{"formula": "BaBi5", "sg": "Immm, #71", "xc": "DFT-PBEsol", "remark": "doubtful: it relaxed to a cell whose proportions differ from the given one's by over 8%", "bulk modulus [GPa]": 39}
{"formula": "Ta2WMoN4", "sg": "P2/m", "case": "V substituting for Ta (site 2 of 2), 1 in 8", "xc": "DFT-r2SCAN", "energy of substitution [eV]": -0.1}